{"formula": "PdNiSb", "sg": "F-43m", "xc": "DFT (r2SCAN)", "ΔEf [eV/atom]": -0.22}
{"formula": "ZnMgBa", "sg": "#129", "xc": "DFT (PBEsol)", "ΔEf [eV/atom]": -0.13}
{"formula": "Mg5Hf", "sg": "#65", "xc": "hybrid DFT (HSE06)", "ΔEf [eV/atom]": 0.13}
{"formula": "ordered CaZnSi0.5Ge0.5", "sg": "#187", "xc": "DFT (r2SCAN)", "ΔEf [eV/atom]": -0.57}
{"formula": "Al2Cu3Ru", "sg": "#65", "xc": "DFT (r2SCAN)", "ΔEf [eV/atom]": -0.24}
{"formula": "Fe3PdP", "sg": "Pm-3m", "xc": "SCAN", "ΔEf [eV/atom]": 0.32}
{"formula": "Be2Hg2CdTe5", "sg": "#160", "xc": "DFT (PBEsol)", "ΔEf [eV/atom]": -0.18}
{"formula": "Bi2Sc3Se", "sg": "#71", "xc": "DFT (PBEsol)", "ΔEf [eV/atom]": -1.02}
{"formula": "ordered GeSe0.5Te0.5", "sg": "#166", "xc": "hybrid DFT (HSE06)", "ΔEf [eV/atom]": -0.08}
{"formula": "NiCo2W", "sg": "#123", "xc": "hybrid DFT (HSE06)", "ΔEf [eV/atom]": 0.46}
{"formula": "ordered In0.2Ga0.8Sb0.4P0.6", "sg": "#8", "xc": "DFT (PBEsol)", "ΔEf [eV/atom]": -0.22}
{"formula": "ordered HfSe0.75S1.25", "sg": "#156", "xc": "optB88-vdW", "ΔEf [eV/atom]": -1.72}
{"formula": "Ga2Au5Cu", "sg": "#139", "xc": "DFT (PBEsol)", "ΔEf [eV/atom]": -0.07}
{"formula": "HgHfSe2", "sg": "#156", "xc": "PET-OMat-S (machine-learned potential)", "ΔEf [eV/atom]": -1.00}
{"formula": "CdZnPtRh", "sg": "#47", "xc": "hybrid DFT (HSE06)", "ΔEf [eV/atom]": -0.44}
{"formula": "ZrTiAu8", "sg": "P4/m", "xc": "DFT (r2SCAN)", "ΔEf [eV/atom]": -0.38}